According to rev-vdW-DF2, CH3CCHC(CH3)O adsorbed on Mo(110) has a q_ads (Bader) of -1.60 e, a ΔΦ (after minus before adsorption) at one adsorbate per 1.12 nm² of -0.63 eV and a wavenumber of the stiffest harmonic adsorbate mode of 3023 cm^-1. According to r2SCAN, La-substituted wurtzite GaN (16.7% cation-site substitution) (Ga40La8N48 SQS (one configuration), (0001) film strained biaxially by +2%, homogeneous +P to -P or reverse switching through the layered hexagonal structure) (remark: not checked against measurements) has a polarization switching barrier of 385.9 meV per formula unit, an energy difference between the reversed and initial states at fixed dopant positions of 6.6 meV per formula unit and a half the switched polarization along c of 112.0 μC cm⁻². At the harmonic transition-state theory on RPBE//rev-vdW-DF2 level, the reaction RhCl(PF3)2* + SiCl3* → Rh(PF3)2* + SiCl4* on Si-terminated MnP-type RhSi(011) (axes b < a < c) (remark: further bonds break past the saddle) shows a log10 of the forward rate constant in site⁻¹ s⁻¹ at 200 °C and unit coverages of -0.3, a log10 of the forward rate constant in site⁻¹ s⁻¹ at 300 °C and unit coverages of 2.0, a log10 of the forward rate constant in site⁻¹ s⁻¹ at 400 °C and unit coverages of 3.7 and a log₁₀(k_−1/s⁻¹), reverse step, per site with θ = 1 for each reacting adsorbate, T = 300 °C of 6.5. At the RPBE on rescaled PBEsol geometries level, decohesion at a (0001) layer of scandium atoms substituting for cobalt in hexagonal Co (cobalt metal) [P6_3/mmc, No. 194] (4.78 Sc atoms/nm² (1 per 4 primitive surface cells), charge-neutral supercell, cleaved between atomic layers 1.98 Å apart) (remark: not checked against measurements) shows a relaxed work of separation W_sep (both surfaces combined) of 2.96 J m-2.